CrAgSe2 (space group R-3m, #166), constrained to the NaCrSe2 lattice by PBE -> largest spin moment on one atom 2.869 μB; vs experiment: unstrained CrAgSe2 (R3m): ordered moment = 2.55 μB (for Cr, powder neutron diffraction)
Mn2OS (space group R-3m, #166) by SCAN -> largest spin moment on one atom 4.340 μB
K2Sb2Ni2O7 (space group P-3m1, #164) by r²SCAN -> largest spin moment on one atom 1.850 μB
Mn2YLa3O8 (space group P4mm, #99) by PBE+U -> largest spin moment on one atom 4.470 μB
Bi4SnEu2K4 (space group Cm, #8) by PBE+U -> largest spin moment on one atom 6.770 μB
Cd3V4LiO12 (space group R-3, #148) by r²SCAN -> largest spin moment on one atom 0.970 μB
Ti2Gd2O5Se2 (space group I4/mmm, #139) by PBE+U -> largest spin moment on one atom 6.860 μB
TiCoBi (space group F-43m), on the lattice of ZrCoBi by WC -> largest spin moment on one atom 0.000 μB
CrBaNaO3 (space group Cmce, #64) by r²SCAN -> largest spin moment on one atom 2.820 μB
Sr2AlMnO5F (space group Pmmm) by HSEsol (remark: not the ground state) -> largest spin moment on one atom 2.504 μB
K2MnAs2O7 (space group P-421m) by r²SCAN -> largest spin moment on one atom 4.510 μB
FeNaKF4 (space group Fmm2, #42) by r²SCAN -> largest spin moment on one atom 3.357 μB